Calculated properties

| crystal | space group | system | theory | mean atomic volume [Å³ per atom] |
|---|---|---|---|---|
| GaBP2 | R3m | under biaxial strain of -4.5% in the (0001) plane | PBEsol | 14.6 |
| InBP2 | P3m1 | - | PBE | 18.5 |